LDA run on Ti2NiAs (P21/m), (010) surface, 7.1 Å film finished: WF = 4.0 eV
mTASK run on OsAl2 (I4/mmm), (001) surface, 4.1 Å film (remark: doubtful) finished: WF = 3.1 eV
PBEsol run on Ti2WCu4Al (P21/m), (010) surface, 8.4 Å film finished: WF = 4.0 eV
HSE06 run on La4SnSe3 (I4/mmm), (100) surface, 12.3 Å film finished: WF = 2.7 eV
HSE06 run on orthorhombic Pd-Ag-Bi compound Pd6Ag5Bi (Cmmm), (0 1 0) slab, 6.2 Å thick layer finished: WF = 4.7 eV
r²SCAN run on Nb2Co3Cu (Ama2), (010) surface, 8.2 Å film finished: WF = 4.2 eV
PBEsol run on YbRu2Si2, (100) film, about 8 Å thick, with Au for the outermost Ru (remark: doubtful) finished: WF = 4.4 eV
PBEsol run on rhombohedral V2S3 (vanadium sulfide) (R-3c), (10-11) slab, 9.3 Å thick layer finished: WF = 5.3 eV
PBEsol run on Mg2Ag2In (P4/mbm), (100) surface, 3.8 Å film finished: WF = 3.9 eV
r²SCAN run on hexagonal Co (P6/mmm), (0001) slab, 6.4 Å thick layer finished: WF = 4.8 eV [observed: Co (P63/mmc): work function = 5.2 eV (single crystal, (0001) face, angle-resolved photoemission)]
HISS+SOC run on LaNiGa3 (I-4m2), (100) surface, 8.4 Å film finished: WF = 3.8 eV
HISS run on tetragonal Nb-W compound Nb5W2 (I4/mmm), (1 0 0) slab, 8.0 Å thick layer finished: WF = 3.7 eV